Calculated properties

Task: estimate the r2SCAN+rVV10 result for CaLuAgTe3 in R3m, #160.
Answer: density 6.32 g/cm³, energy above competing phases 44 meV/atom and cohesive energy 4.18 eV/atom

Task: estimate the r2SCAN+rVV10 result for Y2Mg3As2N2 in R-3m.
Answer: density 4.55 g/cm³, energy above competing phases 366 meV/atom and cohesive energy 4.32 eV/atom

Q: What does r²SCAN give for Mg3Mn2H16 in P-4, #81?
A: The density is 2.14 g/cm³, the energy above competing phases is 70 meV/atom and the cohesive energy is 2.42 eV/atom.

Q: What does r²SCAN give for LuOsPd in P1, #1?
A: The density is 14.72 g/cm³, the energy above competing phases is 87 meV/atom, the cohesive energy is 6.11 eV/atom and the states at Fermi level is 0.65 per eV per atom.

Task: estimate the r²SCAN result for vanadium dioxide(M).
Answer: density 4.72 g/cm³, energy above competing phases 15 meV/atom, cohesive energy 6.07 eV/atom and states at Fermi level 0.42 per eV per atom
In experiments on it, the density is 4.65 g/cm³ and the cohesive energy is 5.96 eV per atom (heats of formation).

Task: estimate the r²SCAN result for Ca2ScNbO6 in P21/c.
Answer: density 4.28 g/cm³, energy above competing phases -25 meV/atom and cohesive energy 6.59 eV/atom

Task: estimate the r²SCAN result for Co3Ru in P63/mmc, #194.
Answer: density 9.92 g/cm³, energy above competing phases 173 meV/atom, cohesive energy 4.95 eV/atom and states at Fermi level 1.08 per eV per atom

Q: What does r2SCAN+rVV10 give for TaSe in P1?
A: The density is 10.53 g/cm³, the energy above competing phases is 24 meV/atom, the cohesive energy is 6.25 eV/atom and the states at Fermi level is 0.36 per eV per atom.

Task: estimate the r²SCAN result for YMn2Ga2 in I4/mmm, #139.
Answer: density 6.10 g/cm³, energy above competing phases -22 meV/atom, cohesive energy 3.74 eV/atom and states at Fermi level 0.46 per eV per atom

Q: What does r2SCAN+rVV10 give for NiPtS2 in P1, #1?
A: The density is 8.40 g/cm³, the energy above competing phases is 30 meV/atom and the cohesive energy is 4.78 eV/atom.

Task: estimate the r²SCAN result for Ag2Zn2O5 in P2/c, #13.
Answer: density 6.49 g/cm³, energy above competing phases 92 meV/atom and cohesive energy 3.25 eV/atom

Q: What does r2SCAN+U+rVV10 give for Mn2Sn2O5 in Cmcm, #63?
A: The density is 5.83 g/cm³ and the energy above competing phases is 60 meV/atom.